Computed values

Crystal & Space group & Functional & Result \\
\hline
Rb2NaZrCl6 & Fm-3m & r2SCAN+rVV10 shifted to the HSE06 gap & direct absorption at 589 nm 0.00 per μm; efficiency of an ideal solar cell 0.5 μm thick by direct absorption 7.8 % \\
Cs2AgFe3F12 & P-1 & r2SCAN+U shifted to the HSE06 gap & refractive index at long wavelengths 1.56; electronic permittivity 2.44; refractive index at 589 nm 1.59; birefringence at long wavelengths 0.081; birefringence at 589 nm 0.108; Abbe number 20 \\
orthorhombic BaZnGa$_{2}$Si & Imm2, #44 & DFT-r2SCAN & interband ε2 (0.5 eV) 61; interband ε2 (0.75 eV) 26; interband ε2 (1 eV) 19; interband ε2 (1.25 eV) 19; interband ε2 (1.5 eV) 22; interband ε2 (2 eV) 23 \\
trigonal Nb$_{3}$SIBr$_{6}$ & P3m1, #156 & r2SCAN+rVV10 shifted to the HSE06 gap & refractive index at 589 nm (across c) 2.42; refractive index at 589 nm (along c) 3.69 \\